With DFT (PBEsol), we obtain for orthorhombic ReRh2 (Cmcm) (at 7.5 GPa) a lowest optical phonon at the zone centre (negative if imaginary) of 108.7 cm⁻¹.

With HISS+SOC, we obtain for rhombohedral TiMoCN (R-3m) a calculated band gap of 0.00 eV.